Task: estimate the HSE result for C_Si near the SiO₂/4H-SiC polar-face interfaces (model 3) (in 4H-SiC at 0.8 Å from interface 1, the Si-face (0001) side contacting SiO₂, (3C, 1O)-coordinated site) (remark: one site in one model; shallow levels aren't counted; its rebonding leaves an atom further out short of a bond).
Answer: stable charge state at the VBM of 4H-SiC 2 e and stable charge state for E_F at the 4H-SiC conduction band minimum -2 e